First-principles data

When Al5As3Sb2 (space group I-4m2) is calculated with DFT-PBEsol, the single-crystal elastic constant C13 is 48.18 GPa, the single-crystal elastic constant C33 is 92.54 GPa, the single-crystal elastic constant C44 is 43.32 GPa, the Poisson's ratio νH in the Hill approximation is 0.272, the HV (empirical estimate) is 5.164 GPa and the longitudinal sound velocity vl (polycrystalline) is 5.249 km/s.